When monoclinic Ga2AlB2N5 (Cm) is calculated with r2SCAN meta-GGA, the mean distance from the N site to its first shell of neighbours is 1.757 Å.
We ran GGA-PBEsol on GeSi5 (Imm2) (remark: without LO-TO splitting) and found that its highest zone-center phonon frequency is 499 cm-1.